DFT results

[HSE06] CaScZr₂N₄ (Imma): calculated bandgap energy = 0.00 eV
[r2SCAN] Sr2Pd4In3Ge (P-4m2): ⟨q_Bader⟩(Sr) = 1.43 e, ⟨q_Bader⟩(Pd) = -0.88 e, ⟨q_Bader⟩(In) = 0.28 e, ⟨q_Bader⟩(Ge) = -0.18 e
[r2SCAN] Mo₂MnB₂ (Immm): ε2 at 3 eV excluding the intraband (Drude) term = 20, ε2 at 5 eV excluding the intraband (Drude) term = 13
[r2SCAN] Ra₂YbAmO₆ (Fm3̄m): conduction-band effective mass = 7.70 m_0
[r2SCAN] Zr2MoRh (Fm-3m): atomic volume = 17.9 Å³ per atom
[r2SCAN] Rh₂InP (Pmmn): ε2 at 3 eV excluding the intraband (Drude) term = 12, ε2 at 5 eV excluding the intraband (Drude) term = 9.0
[r2SCAN] NbPt₃ (P2₁/m): ⟨q_Bader⟩(Nb) = 1.71 e, ⟨q_Bader⟩(Pt) = -0.57 e
[r2SCAN] Au₂In₂Ga (P2₁/m): D(EF) = 0.36 per eV per atom
[r2SCAN] ZrCuGeSb (P4/nmm): ħω_p = 2.95 eV, root-mean-square Fermi velocity = 6.77 ×10⁵ m/s, ρλ = 40.4 ×10⁻¹⁶ Ω m², minimum plasma frequency = 1.51 eV, maximum Drude plasma frequency = 3.45 eV, ρλ product along the best axis = 30.7 ×10⁻¹⁶ Ω m²
[r2SCAN] Ti₆InAl₅ (Immm): shear modulus = 75.7 GPa, modulus of elasticity in tension = 185 GPa, Poisson coefficient = 0.22, mass density = 4.49 g cm⁻³, inverse volume compressibility = 111 GPa, universal elastic anisotropy index = 0.73
[HSE06] LiMgVF6 (P42nm): maximum magnitude of the atomic-sphere moment μ(V) = 1.55 μ_B
[r2SCAN] Mg₂ZrIn₄Sn (I4/mmm): Sn 5s orbital occupancy per atom = 1.6, mean energy of the filled tin 5s states measured from the Fermi level = -6.62 eV, Sn 5p orbital occupancy per atom = 2.6, mean energy of the filled tin 5p states measured from the Fermi level = -3.69 eV
[r2SCAN+rVV10] CaC8O4F4·4H2O (P21/m): shear modulus = 13.2 GPa, modulus of elasticity in tension = 35.1 GPa, Poisson coefficient = 0.33, mass density = 2.18 g cm⁻³, inverse volume compressibility = 29.9 GPa, universal elastic anisotropy index = 3.0
[r2SCAN+rVV10] ReCl2F6 (Pc): saturation magnetization = 0.073 T
[r2SCAN] Ag₃Au₁₃ (Amm2): atomic volume = 17.5 Å³ per atom
[r2SCAN] ZrTa₂Nb (P4/mmm): zirconium electric field gradient (Vzz) = -4.79 ×10²¹ V/m², ηQ(Zr) = 0.00, abs(CQ) for Zr = 20.4 MHz, highest NQR transition frequency for Zr = 6.12 MHz, tantalum electric field gradient (Vzz) = 3.69 ×10²¹ V/m², ηQ(Ta) = 0.00
[r2SCAN with spin–orbit coupling] La₂AuS₄ (P2₁/c): valence-band spin-splitting energy = 0.00 meV, spin-splitting parameter α of the valence band = 0.00 eV Å, magnitude of the conduction-band spin splitting = 0.00 meV, conduction band spin splitting parameter αc = 0.00 eV Å
[r2SCAN] Y3ReO7 (C2221): avg. Bader vol. (Y) = 12.5 Å3, avg. Bader vol. (Re) = 10.7 Å3, avg. Bader vol. (O) = 13.8 Å3
[r2SCAN] BaSr₂Y₂Cu₂PtO₁₀ (Cm): conduction-band effective mass = 12.00 m_0
[HSE06] Cs₃LaNp₂Se₆ (C2/m): calculated Eg^dir = 1.84 eV
[r2SCAN+rVV10] C₃H₆AgClN₄ (Pnma): calculated Eg^dir = 2.66 eV
[r2SCAN] Ba2MgSn6 (P-3m1): incompressibility = 40 GPa
[HSE06] BiCuF5 (C2/c): calculated bandgap energy = 4.51 eV
[r2SCAN] Cr₃Mn (Immm): average interband ε₂ between 800 and 2500 nm = 26